Computed values

| Formula | Space group | System | Method | Remark | Result |
|---|---|---|---|---|---|
| monoclinic CaBi2O4 | C2/m | - | r²SCAN+rVV10 | - | volume 16.9 Å³/atom |
| monoclinic SrH2Te2O8 | P21/c | - | r2SCAN meta-GGA | - | elastic shear modulus 31 GPa; Young's modulus E 80 GPa |
| orthorhombic BiZnF7 | Pmma | - | r²SCAN+rVV10 | - | ρ 4.91 g/cm³; decomposition energy (negative if stable) 31 meV atom⁻¹; energy of cohesion 3.35 eV per atom |
| rhombohedral MgCrN2 | R-3m | - | r2SCAN meta-GGA | - | volume 9.2 Å³/atom |
| hexagonal ZrNb2S6 | P63/mcm | - | r²SCAN+rVV10 | the magnetic order is undecided | magnetic moment per atom 0.22 Bohr magnetons per atom |
| orthorhombic TaAsO4 | Pca21 | - | r2SCAN meta-GGA | - | formation energy from the elements -2.29 eV per atom |
| orthorhombic BeScAlO4 | Pnma | - | r2SCAN meta-GGA | - | ρ 3.70 g/cm³; decomposition energy (negative if stable) 143 meV atom⁻¹; energy of cohesion 6.53 eV per atom |
| BaSn(BO3)2 | R-3 | - | HSE06 hybrid DFT | - | formation energy from the elements -2.48 eV per atom |
| tetragonal Gd3MgAlSi3O10N2 | I41/a | - | r2SCAN meta-GGA | the magnetic order is undecided | magnetic moment per atom 0.00 Bohr magnetons per atom |
| rhombohedral Hf3C | R-3m | - | r2SCAN meta-GGA | - | ρ 12.69 g/cm³; decomposition energy (negative if stable) 70 meV atom⁻¹; energy of cohesion 7.19 eV per atom; DOS(E_F) 0.66 per eV per atom |
| monoclinic CdSnO2(OH)2 | Cm | (010) face | r2SCAN meta-GGA | - | work function φ 6.18 eV |
| LaIr2InN | Cmcm | (001) surface | r2SCAN meta-GGA | - | surface formation energy 1.38 J/m^2 |
| sulvanite-type copper tantalum telluride | - | element: Cu | r²SCAN+rVV10 | - | calculated electronic band gap with the voids filled by Cu atoms 0.00 eV |
| cubic Ir2(SO4)3 (iridium(III) sulfate) | Ia-3d | - | HSE06 hybrid DFT | - | calculated minimum direct band gap 3.87 eV; calculated band gap in the presence of spin-orbit coupling 3.80 eV; ρ 5.59 g/cm³; decomposition energy (negative if stable) 68 meV atom⁻¹ |
| AsTeSe | C2/m | interstitial H | r²SCAN+rVV10, against HSE06's band edges | - | deepest defect level measured from the nearest band edge 0.11 eV; donor energy level below the bottom of the conduction band 0.55 eV; acceptor ionisation energy (E_A − E_V) 0.11 eV; formation energy of H_i⁺ at the VBM 1.19 eV |
| tetragonal PaOs2Si2 | I4/mmm | - | r2SCAN meta-GGA | the magnetic order is undecided | magnetic moment per atom 0.04 Bohr magnetons per atom |